r²SCAN gives orthorhombic AlFeSi (Cmce) an incompressibility of 119 GPa.